Calculated properties

Fe5GaAl4 (space group P4/mmm); r²SCAN; average volume per atom: 12.8 Å³/atom
Co2MnSi (space group P4/mmm); r²SCAN; B$_{0}$: 232 GPa
GaGe$_{2}$LiMn$_{2}$ (space group P4mm, no. 99); r²SCAN; shear modulus G: 32 GPa; E-modulus: 82 GPa
AlGaS$_{3}$ (space group Cc, no. 9); G₀W₀@r2SCAN; theoretical minimum direct gap minus fundamental gap from G0W0, excluding exciton binding: 0.02 eV
Mn$_{3}$NbZnZr (space group P-3m1, no. 164); r²SCAN; ρ$_{calc}$: 7.25 g/cm³; cohesive energy per atom: 4.00 eV/atom; DOS at the Fermi level: 0.80 per eV per atom
AlMn$_{4}$Ti$_{5}$ (space group P4/m, no. 83); r²SCAN; largest atom-resolved magnetic moment: 1.81 Bohr magnetons; net magnetization: 0.22 T; absolute spin polarisation at the Fermi level: 65 %
CaMg$_{4}$Te$_{5}$ (space group C2/m, no. 12); r2SCAN+rVV10; magnetic moment per atom: 0.00 Bohr magnetons per atom
Nb$_{2}$O$_{4}$Ti (space group C2/m, no. 12); r2SCAN+U; average volume per atom: 12.0 Å³/atom
orthorhombic CaO$_{3}$V (space group Pnma, no. 62); r²SCAN; average volume per atom: 10.7 Å³/atom
MoO$_{3}$Sc (space group P-1, no. 2); HSE06; average volume per atom: 11.6 Å³/atom
Hg$_{4}$NaSbTe$_{3}$ (space group P-43m, no. 215); r2SCAN+rVV10; E$_{f}$: -0.23 eV/atom
Cs$_{3}$Cu$_{5}$F$_{24}$Mg$_{3}$ (space group Cm, no. 8); r2SCAN+U; B$_{0}$: 61 GPa
Cl$_{2}$Cs$_{2}$I$_{4}$Pt (space group P4$_{2}$/mnm, no. 136); HSE06; theoretical lowest direct bandgap: 1.56 eV
Cs2BaTiSe5 (space group P212121); rev-vdW-DF2; magnetic moment per atom: 0.00 Bohr magnetons per atom
CdMnGeO4 (space group P4122), (001) surface; r2SCAN+U+rVV10; IP: 4.76 eV
Cu$_{2}$O$_{3}$V (space group P1, no. 1); r2SCAN+U; ρ$_{calc}$: 5.60 g/cm³; E$_{compound}$ − E$_{competing}$ phases: 34 meV atom⁻¹